Calculated properties

Compound; Symmetry; Case; Functional; Remark; Result
LT-TiPtGe; -; +2% [001] uniaxial strain, lateral dimensions fixed; GGA-PBEsol; -; softest optical mode frequency at q = 0 (negative if unstable) 189.5 cm⁻¹
Na2Pb2S3; C2/m; +1.5% uniaxial strain along [001]; GGA-PBEsol; -; "softest optical mode frequency at q = 0 (negative if unstable) 45.71 cm⁻¹; one-third of the trace of the high-frequency dielectric tensor 6.691; directionally averaged long-wavelength refractive index 2.587"
tetragonal silver indium telluride (AgInTe2); I-42d; -2.4% isotropic strain within the (100) plane; r2SCAN meta-GGA; -; softest optical mode frequency at q = 0 (negative if unstable) 25.80 cm⁻¹
orthorhombic Ag2B; Pnnm; -; GGA-PBEsol; doubtful: it relaxed to a cell whose proportions differ from the given one's by over 8%; softest optical mode frequency at q = 0 (negative if unstable) -96.63 cm⁻¹
cubic MgScIrSn; F-43m; -; GGA-PBEsol; -; softest optical mode frequency at q = 0 (negative if unstable) 120.5 cm⁻¹
monoclinic MgGa4O7; C2/c; -; GFN1-xTB (tight binding); -; softest optical mode frequency at q = 0 (negative if unstable) -65.78 cm⁻¹
MoRh; P4/mmm; -; r2SCAN meta-GGA; -; softest optical mode frequency at q = 0 (negative if unstable) 148.0 cm⁻¹
rock salt indium monoselenide; Fm-3m; +1.5% isotropic strain within the (001) plane; vdW-DF3-opt2; -; softest optical mode frequency at q = 0 (negative if unstable) 73.38 cm⁻¹
monoclinic Ca2HfZrSbP3; Pm; -0.5% isotropic strain within the (001) plane; GGA-PBEsol; -; softest optical mode frequency at q = 0 (negative if unstable) 82.74 cm⁻¹
cubic Pt3InC; Pm-3m; -; GGA-PBEsol; -; softest optical mode frequency at q = 0 (negative if unstable) -65.78 cm⁻¹
orthorhombic MoPAs; Cmc21; -1.5% isotropic strain within the (001) plane; GGA-PBEsol; -; softest optical mode frequency at q = 0 (negative if unstable) 146.7 cm⁻¹
monoclinic Ag2HfCl2Br4; C2/m; -; SevenNet-l3i5 (machine-learned potential); -; softest optical mode frequency at q = 0 (negative if unstable) 20.40 cm⁻¹
rhombohedral In4GaPAs4; R3m; -; r2SCAN meta-GGA; -; softest optical mode frequency at q = 0 (negative if unstable) 34.50 cm⁻¹
tetragonal Nb7Au; P4/mmm; P = 8 GPa; MACE-MPA-0 (machine-learned potential); -; softest optical mode frequency at q = 0 (negative if unstable) 103.6 cm⁻¹
hexagonal Ca2NI; P63/mmc; P = 0.5 GPa; r2SCAN meta-GGA; -; "softest optical mode frequency at q = 0 (negative if unstable) 53.41 cm⁻¹; one-third of the trace of the high-frequency dielectric tensor 5.181; directionally averaged long-wavelength refractive index 2.276; birefringence (ne − no) 0.011"
tetragonal FeIn3; P42/mnm; -; GGA-PBEsol; -; softest optical mode frequency at q = 0 (negative if unstable) 45.56 cm⁻¹